H_i in amorphous InGaZnO4 (charge -1, with H bonded to Zn at 1.59 Å, Zn at 1.75 Å, and 2.48 Å from the nearest O) was studied in r2SCAN (remark: a learned potential made the glass; this method's wavenumbers just missed their lab check), where its highest H vibrational frequency in the harmonic approximation equals 1818 cm⁻¹ and its Bader charge of H equals -0.41 e.